Compound	Symmetry	Case	Functional	Remark	Result
elementary step SiBrI<sub>2</sub>* + * → SiI<sub>2</sub>* + Br* on tetragonal WSi<sub>2</sub>(112) with Si termination	-	-	harmonic transition-state theory on optB88-vdW//rev-vdW-DF2	the same calculation in rev-vdW-DF2 missed its lab check on barriers; the saddle has no imaginary mode on a rigid slab	log10(k<sub>1</sub>/s⁻¹), forward step, T = 200 °C 11.4; log10(k<sub>1</sub>/s⁻¹), forward step, T = 300 °C 11.6; log10(k<sub>1</sub>/s⁻¹), forward step, T = 400 °C 11.7
HfZrO4	Cmmm	Br on O's site, on the 4g site with 1 Hf + 2 Zr neighbours at a mean 2.10 Å, in the growth that favours it most, with chemical potentials relative to the elements of -1.94 eV for Br and -5.3 eV for O	r2SCAN with HSE06 band edges	the host itself is unstable; the chemical potentials are unsure; not converged with the cell's size; not checked against measurements	formation energy at the VBM for charge state +1 -1.03 eV; formation energy (E<sub>F</sub> = E<sub>g</sub>/2) 1.61 eV
InGaZnO4	P2/m	Sn on Ga's site next to Zn on Ga's site, with its cations ordered, in its lowest form at each charge	HSEsol	not checked against measurements	(+1/0) charge transition level above the VBM 0.11 eV; shift per unit pressure of the (+1/0) defect level measured from the valence band edge, E<sub>T</sub> − E<sub>V</sub> -16 meV/GPa; pressure coefficient of the depth of the (+1/0) charge transition level below the conduction band edge 38 meV/GPa
shorted metal-ferroelectric-metal structure of Pca2_1 Hf<sub>0.5</sub>Zr<sub>0.5</sub>O<sub>2</sub>(001) with Mo(110) as top and bottom electrodes	-	8 cation planes thick, ordered alloy, bcc Mo strained to fit the film, abrupt single-domain model, polarization counted from cubic fluorite, with 1/2 O added for each outermost cation at its top interface, polarized away from the top interface, at the interface that the polarization points toward	r2SCAN+rVV10	not checked against measurements; the film reconstructed here	interfacial separation (outermost film cations to first electrode plane) 2.56 Å; first-layer buckling of the electrode 0.31 Å; net Bader charge on the half of the electrode adjacent to the interface 0.36 e/nm²; mean Bader charge on the outermost oxygen atoms of the film -1.26 e; maximum height of the film's O atoms above its outermost cation plane 1.08 Å
gas-phase dissociation TiCl(OMe) → TiCl + OCH3	-	-	B2GP-PLYP-D3(BJ)//ωB97X-D3(BJ)	not checked against measurements	ΔE<sub>diss</sub>(0 K) 4.95 eV
MoO<sub>2</sub>Cl<sub>2</sub> on Ge(100)-(2×1) where every dimer carries one OH on one atom and one H on the other, the OH always on the same side of the row	-	non-dissociative adsorption, θ = 0.78 nm⁻²	ωB97M-V//r2SCAN+rVV10	not checked against measurements	adsorption energy E<sub>ads</sub> (negative = exothermic) -1.17 eV
breakup of surface-bound SiCl<sub>2</sub>I<sub>2</sub> into surface-bound SiCl<sub>2</sub>I and I fragments on (021)-oriented, Si-terminated C49 TiSi<sub>2</sub> (crystal axes chosen so that a < c < b)	-	-	harmonic transition-state theory on r2SCAN+rVV10//rev-vdW-DF2	the same calculation in rev-vdW-DF2 missed its lab check on barriers	log10(k<sub>1</sub>/s⁻¹), forward step, T = 200 °C 11.8; log10(k<sub>1</sub>/s⁻¹), forward step, T = 300 °C 11.9; log10(k<sub>1</sub>/s⁻¹), forward step, T = 400 °C 12.0; base-10 logarithm of the reactive sticking coefficient at 300 °C -1.0
4H-SiC	P63mc	N on C's site next to interstitial N, 4H polytype, charge 0, Cs symmetry, local vibrational mode: the 4th highest of 5, in a phonon gap	r2SCAN meta-GGA	its lab check passed, but had no case like this	harmonic vibrational wavenumber 669 cm-1; harmonic vibrational wavenumber after double ¹⁴N → ¹⁵N substitution of the defect's two N atoms 663 cm-1
Si(100) 2×1 with both atoms of every dimer bearing one Cl	-	etch step (*Si)2(*SiCl)SiCl + Cl2(g) → (*Si)2SiCl2 + *SiCl2 (Cl2 breaking the Si-Si dimer bond), surface unit cell of 1.18 nm²	HSE06-D3(BJ)//r2SCAN+rVV10	not checked against measurements	adsorption energy of the reactant in the initial state, negative when bound -0.19 eV; reaction energy ΔE<sub>r</sub> from the isolated reactants to the product -1.54 eV
nickel at the coincidence-lattice interface of molybdenum (110) with the titanium-terminated (111) face of TiN	-	0.98 nm² of interface per solute atom, surface cell ratio 14:13, relative rotation 0.8°, residual TiN strain 0.2% / -2.7%	r2SCAN meta-GGA	this method missed its lab check; an idealized interface, with no sites tried inside the TiN	Rice-Wang change in work of separation per solute atom, solute on the TiN fracture surface (negative if embrittling) -0.21 eV; ΔW<sub>sep</sub> (solute on the TiN fracture surface) -0.03 J/m²
gaseous NFBr⁻	-	in loosely held pieces, anion of: bromofluoronitrogen	ωB97M-V//ωB97X-D3(BJ)	-	spin multiplicity of the ground state 3
β-Si3N4(0001) with 6.0 OH and 6.0 NH per nm², carrying the product of O-H* + MoCl5 → O-MoCl4* + HCl	-	reaction MoCl4* + H2 → MoHCl3* + HCl, 1.50 nm² surface unit cell	optB88-vdW//r2SCAN+rVV10	not checked against measurements; the precursor's own reaction is doubtful; the slab has a lower form	activation barrier from the adsorbed state 1.09 eV; transition-state energy relative to the separated reactants 1.05 eV; ΔE, separated reactants → adsorbed products 0.68 eV; E(separated products) − E(separated reactants) 1.06 eV; desorption energy of the gaseous by-product 0.39 eV